DFT results

Task: estimate the DFT (r2SCAN) result for Zr₆Sn₂P (P-62m, no. 189).
Answer: mean Bader basin volume (Zr) 18.1 Å³, mean Bader basin volume (Sn) 30.7 Å³ and mean Bader basin volume (P) 23.0 Å³

Q: What does r2SCAN shifted to the HSE06 gap with spin–orbit coupling give for CsBiCdCl₆ (P312, no. 149)?
A: The refractive index at 589 nm (across c) is 1.88 and the refractive index at 589 nm (along c) is 1.85.

Task: estimate the r2SCAN+rVV10 result for CaScSb₂ (R-3m, no. 166) (remark: metallic, and in good metals electrons carry most of the heat).
Answer: bulk over shear modulus 3.01, longitudinal sound speed 3.97 km/s, transverse sound speed 1.90 km/s, mean sound speed 2.14 km/s, Debye temperature 209 K and minimum lattice thermal conductivity 0.47 W/(m K)

Task: estimate the r2SCAN+rVV10 result for Hf₂Zr₃P₂Te₄ (R-3m, no. 166).
Answer: states at the Fermi level per eV per atom of its element (Hf 5d) 0.28, states at the Fermi level per eV per atom of its element (Zr 4d) 0.53, states at the Fermi level per eV per atom of its element (P 3p) 0.044, states at the Fermi level per eV per atom of its element (Te 5s) 0.006 and states at the Fermi level per eV per atom of its element (Te 5p) 0.096